First-principles data

ordered Ba0.5Ca2.5SiO in Imm2
functional: DFT (PBEsol)
ΔE_f: -1.45 eV per atom

Ba2MgP2 in Cmc21
functional: DFT (r2SCAN)
ΔE_f: -1.20 eV per atom

Ga2ScAsS3 in Cm
functional: PET-MAD-S 1.6 (machine-learned potential)
ΔE_f: -1.01 eV per atom

ordered Sr0.25Ba0.75S in Cmmm
functional: PBEsol+D3
ΔE_f: -2.37 eV per atom

Ga2Al2P3Sb in C2
functional: DFT-LDA
ΔE_f: -0.40 eV per atom

LaTiAs in P4/nmm
functional: PET-MAD-S 1.6 (machine-learned potential)
ΔE_f: -1.09 eV per atom

MgGeN2 (magnesium germanium nitride) in I-42d
functional: r²SCAN+D3(BJ)-ATM
ΔE_f: -0.75 eV per atom

HfTa3Nb4 in P4/mmm
functional: DFT (PBEsol)
ΔE_f: 0.04 eV per atom

ordered Sr0.5Ca0.5Cl2 in Cmmm
functional: r²SCAN+SOC
ΔE_f: -2.77 eV per atom

V6Mo3ZnSn2 in Immm
functional: DFT (PBEsol)
ΔE_f: 0.03 eV per atom

GaNi2Co in P4/mmm
functional: TM
ΔE_f: -0.25 eV per atom

TiTaC2 in Pmmn
functional: DFT (r2SCAN)
ΔE_f: -0.95 eV per atom